Computed values

- ordered In₀.₅Ga₀.₅P₀.₅Sb₀.₂₅As₀.₂₅ (P2): r²SCAN highest zone-centre vibration of the computed cell 312.3 cm⁻¹, energy of mixing from InGaPAs and InGaPSb in the P2221 structure 10.47 meV/atom
- ordered Rb₀.₅K₁.₅In₂PbSn (I4mm): PBEsol highest zone-centre vibration of the computed cell 136.6 cm⁻¹, energy of mixing from Rb2In2PbSn and K2In2PbSn in the P4mm structure 1.056 meV/atom
- AgGa₂AsS₂ (I-4m2): LDA highest zone-centre vibration of the computed cell 346.8 cm⁻¹
- SrHg₂ (Cmmm): PET-OMAD-S (machine-learned potential) (remark: doubtful: the cell's symmetry or starting geometry may have kept it from a lower structure) highest zone-centre vibration of the computed cell 133.4 cm⁻¹